Calculated properties

Hf4C3N, slab model of the (110) surface, film thickness ~11 Å, {100}-oriented with respect to the parent cubic axes, Si in place of the outermost C
functional: DFT (r2SCAN)
D(E) averaged from about 0.2 eV below to about 0.2 eV above EF: 0.242 states/eV per atom

Ti4Co5Ag (P4/mmm)
functional: BEEF-vdW
D(E) averaged from about 0.2 eV below to about 0.2 eV above EF: 0.849 states/eV per atom

TaIrSi (Pnma), (001) surface, 14.5 Å film
functional: hybrid DFT (HSE06)
D(E) averaged from about 0.2 eV below to about 0.2 eV above EF: 0.457 states/eV per atom

SrCuRhSb2(100) slab (P4/nmm), 4.5 Å thick film
functional: v2-sregTM
D(E) averaged from about 0.2 eV below to about 0.2 eV above EF: 0.471 states/eV per atom

Fe2Pt3 (Fdd2)
functional: r2SCAN+rVV10
D(E) averaged from about 0.2 eV below to about 0.2 eV above EF: 0.640 states/eV per atom
degree of spin polarisation around EF: -50.11 %
maximum local spin moment: 3.397 μB

CaLaZn(110) slab (I4mm), 5.1 Å thick film
functional: hybrid DFT (HSE06)
D(E) averaged from about 0.2 eV below to about 0.2 eV above EF: 1.110 states/eV per atom

La3Ag2Al4 (C2/m)
functional: DFT (r2SCAN)
D(E) averaged from about 0.2 eV below to about 0.2 eV above EF: 0.639 states/eV per atom

Mg4Pt5Cu(101) slab (P4/mmm), 11.6 Å thick film
functional: DFT (r2SCAN)
remark: doubtful
D(E) averaged from about 0.2 eV below to about 0.2 eV above EF: 0.323 states/eV per atom

KAg2 (P63/mmc), (10-10) surface, 9.9 Å film
functional: DFT (r2SCAN)
D(E) averaged from about 0.2 eV below to about 0.2 eV above EF: 0.329 states/eV per atom

MgSc4Ag(101) slab (P4/mmm), 12.6 Å thick film
functional: DFT-PBEsol
D(E) averaged from about 0.2 eV below to about 0.2 eV above EF: 1.748 states/eV per atom

HfTi3C2N2(11-20) slab (R3m), 7.7 Å thick film
functional: HSE12
D(E) averaged from about 0.2 eV below to about 0.2 eV above EF: 0.223 states/eV per atom

NbWMo (I4mm), (100) surface, 11.1 Å film
functional: N12
D(E) averaged from about 0.2 eV below to about 0.2 eV above EF: 0.910 states/eV per atom

TaRuRhGa(100) slab (I-4m2), 8.2 Å thick film
functional: hybrid DFT (HSE06)
D(E) averaged from about 0.2 eV below to about 0.2 eV above EF: 0.504 states/eV per atom

Mg3YZn3(0001) slab (P6_3/m), 6.8 Å thick film
functional: N12-SX
D(E) averaged from about 0.2 eV below to about 0.2 eV above EF: 0.424 states/eV per atom

LuPb2(001) slab (I4/mmm), 11.0 Å thick film
functional: DFT (r2SCAN)
remark: doubtful
D(E) averaged from about 0.2 eV below to about 0.2 eV above EF: 0.586 states/eV per atom

Ti4CrGe3 (I4/mcm), (101) surface, 8.8 Å film
functional: DFT-PBEsol
D(E) averaged from about 0.2 eV below to about 0.2 eV above EF: 1.094 states/eV per atom

ZrTiCoPd(110) slab (P4mm), 6.3 Å thick film
functional: HISS
D(E) averaged from about 0.2 eV below to about 0.2 eV above EF: 0.597 states/eV per atom

Ta2CN(110) slab (Cmc2_1), 8.2 Å thick film
functional: DFT-PBEsol
D(E) averaged from about 0.2 eV below to about 0.2 eV above EF: 0.493 states/eV per atom

TiW2NbO8(100) slab (Cmm2), 10.1 Å thick film
functional: r2SCAN+SOC
D(E) averaged from about 0.2 eV below to about 0.2 eV above EF: 0.359 states/eV per atom

LaCu2P2(100) slab (I4/mmm), 11.6 Å thick film
functional: r2SCAN+SOC
D(E) averaged from about 0.2 eV below to about 0.2 eV above EF: 0.262 states/eV per atom

platinum monoboride (PtB) (P-3m1), (10-10) surface, 8.0 Å thick film
functional: DFT-PBEsol
D(E) averaged from about 0.2 eV below to about 0.2 eV above EF: 0.376 states/eV per atom

Y2Ni2Cu3(100) slab (C2/m), 8.8 Å thick film
functional: r2SCAN+rVV10
D(E) averaged from about 0.2 eV below to about 0.2 eV above EF: 0.548 states/eV per atom

IrCo3Ni(11-20) slab (R3m), 5.1 Å thick film
functional: DFT (LDA)
D(E) averaged from about 0.2 eV below to about 0.2 eV above EF: 1.481 states/eV per atom
degree of spin polarisation around EF: -38.16 %
maximum local spin moment: 1.864 μB

W2MoSiC4 (P3m1)
functional: DFT (r2SCAN)
D(E) averaged from about 0.2 eV below to about 0.2 eV above EF: 0.456 states/eV per atom